DFT results

[DFT-PBE] trigonal YLaO3 in P3m1, -0.75% uniaxial strain along [1-100]: computed Eg^dir = 4.448 eV
[PET-OMat-S (machine-learned potential)] cubic MnLi6Cl8 in Fm-3m: volume = 18.5 Å^3/atom
[PBE+D3(BJ)] orthorhombic MoW2NbS8 in Imm2, -1.5% uniaxial strain along [001]: cell parameter a = 3.203 Å, length of lattice vector b = 23.95 Å, c-axis length = 5.446 Å, mass density = 6.465 g cm⁻³, nearest-neighbor distance averaged over all atoms = 2.403 Å, shortest W–X distance (X in the first shell) = 2.402 Å
[DFT-PBE] wurtzite CuCl in P63mc, +2% uniaxial strain along [1-100]: frequency of the lowest Γ-point optical mode (negative values denote imaginary frequencies) = 34.19 cm-1
[EAM (force field)] trigonal Al7Cu4Ni2Co2 in P3m1, -3.6% biaxial strain in the (0001) plane, other dimensions held: strain energy = 31.35 meV/atom, mean biaxial stress (tension positive) = -9.687 GPa
[revPBE] orthorhombic Ti2NbZrSi4 in Cmmm: average DOS within approximately ±0.2 eV of the Fermi level = 0.572 states/eV per atom
[r2SCAN+D3(BJ)] monoclinic Zn2PbN2 in P2/m: average DOS within approximately ±0.2 eV of the Fermi level = 0.175 states/eV per atom
[SevenNet-0+D3(BJ) (machine-learned potential)] WS2, two-dimensional structure, +1% biaxial strain in its plane: frequency of the lowest Γ-point optical mode (negative values denote imaginary frequencies) = 211.6 cm-1
[DFT-r2SCAN] Zr2CS MAX phase, +2.4% biaxial strain in the (11-20) plane, other dimensions held: average DOS within approximately ±0.2 eV of the Fermi level = 0.205 states/eV per atom, strain energy = 22.09 meV/atom, mean biaxial stress (tension positive) = 9.073 GPa
[PET-OMat-S (machine-learned potential)] AgInSn in P3m1: Hill shear modulus = 14.44 GPa, E_Hill = 39.07 GPa, elastic stiffness coefficient c11 = 65.49 GPa, elastic stiffness coefficient c12 = 41.86 GPa, elastic stiffness coefficient c13 = 24.74 GPa, elastic stiffness coefficient c33 = 86.00 GPa
[MACE-MPA-0 (machine-learned potential)] rhombohedral InZnScO4 in R3m (remark: without LO-TO splitting): highest phonon wavenumber at q = 0 (without LO–TO splitting) = 561 cm-1
[DFT-r2SCAN] trigonal MoSnTe4 in P3m1: average DOS within approximately ±0.2 eV of the Fermi level = 0.565 states/eV per atom